DFT results

## Ge atom inserted into amorphous Al2O3, charge state +4, E_F at midgap, averaged over the lowest-energy site of each cell
DD-PBE0 on r²SCAN geometries results
remark: not checked against measurements; a learned potential made the glass
solution energy (against a free Ge atom): -1.82 eV